L21 TiCu2Al, Ag incorporated on the Cu sublattice (Ag_Cu), site fraction 1/16 by DFT-HSE06 => electronic density of states near the Fermi level (within about 0.4 eV) 0.320 states/eV per atom
trigonal C1 Sc2 (space group P-3m1, trigonal) by rev-vdW-DF2 => electronic density of states near the Fermi level (within about 0.4 eV) 0.849 states/eV per atom
hexagonal C3 Co1 N3 Sr3(0001) slab (space group P6_3/m, hexagonal), 5.3 Å thick film by GAM => ionization potential (IP) 2.34 eV
monoclinic Pb4 S3 Se2 Sn1(010) slab (space group Cm, monoclinic), 8.4 Å thick film by SevenNet-0 (machine-learned potential) => surface energy γ 0.17 J m⁻²
tetragonal Ag5 Cu4 (space group I4/mmm, tetragonal) by DFT-r2SCAN => electronic density of states near the Fermi level (within about 0.4 eV) 0.292 states/eV per atom
Hf6 Sn2 Zn1, thin (10-10)-oriented layer, thickness t ≈ 13 Å (ordered-cell indices), Sb substitution at the outermost Sn sites by DFT-HSE06 => electronic density of states near the Fermi level (within about 0.2 eV) 0.620 states/eV per atom
monoclinic Mn2 Zn5(100) slab (space group C2/c, monoclinic), 11.7 Å thick film by DFT-HSE06 (remark: not the ground state; doubtful: it includes the strain energy of another functional's geometry) => surface energy γ 1.03 J m⁻²
hexagonal Al1 In2 La6(10-10) slab (space group P-62m, hexagonal), 21.9 Å thick film by r2SCAN+SOC => surface energy γ 0.87 J m⁻²
NaLiSn2Br6 (space group R3), Pb substituting for Sn (site 1 of 2), 1 in 6 by DFT-HSE06 => calculated widest band gap in the vicinity of the Fermi level 3.402 eV, calculated highest occupied to lowest unoccupied eigenvalue gap 3.402 eV
β′-MoO3, Ru incorporated on the Mo sublattice (Ru_Mo) (site 2 of 2), site fraction 1/8 by DFT-HSE06 (remark: doubtful) => ΔE_sub 5.87 eV
BeZnSe2 (space group P-4m2), Cl substituting for Se, 1 in 16 by DFT-r2SCAN => a-axis length 3.802 Å, lattice parameter c 5.504 Å, mean dopant-site bond length (CN = 4) 2.497 Å, volume change per atom 0.105 %
monoclinic Cd1 Hg1 Se2 Sn4 Te4 (space group C2, monoclinic) by PET-OMat-S (machine-learned potential) => maximum zone-centre vibrational frequency of the computational cell 125.5 cm^-1, alloy formation enthalpy from the Imm2 parent compounds Sn2HgSeTe2 and Sn2CdSeTe2 1.717 meV atom⁻¹